Calculations on NbZr2TiO8 (space group P-4m2, No. 115) with DFT (r2SCAN) (remark: doubtful: it includes the strain energy of another functional's geometry) yield a formation energy per atom of -3.33 eV/atom.
Calculations on La2TiNiS6 (space group Fm-3m, No. 225) with SevenNet-l3i5 (machine-learned potential) yield a formation energy per atom of -1.35 eV/atom.
With MACE-MPA-0 (machine-learned potential), we obtain for LuAu3Al7 (space group R-3c, No. 167) a formation energy per atom of -0.49 eV/atom.
With DFT-LDA, we obtain for PbGe2SnTe5 (space group P3m1, No. 156) (remark: doubtful: it includes the strain energy of another functional's geometry) a formation energy per atom of -0.13 eV/atom.
With DFT (r2SCAN), we obtain for MoWS4 (space group P-6m2, No. 187) (remark: doubtful: it includes the strain energy of another functional's geometry) a formation energy per atom of -0.95 eV/atom.
With DFT (PBE), we obtain for Sr2TiNbO6 (space group Fm-3m, No. 225) (remark: doubtful: it includes the strain energy of another functional's geometry) a formation energy per atom of -3.22 eV/atom.
Calculations on indium trihydride (space group Pm-3m, No. 221) with DFT (PBE) yield a formation energy per atom of 0.33 eV/atom.
Calculations on PbSi (space group Fm-3m, No. 225) with DFT (r2SCAN) (remark: doubtful: it includes the strain energy of another functional's geometry) yield a formation energy per atom of 0.57 eV/atom.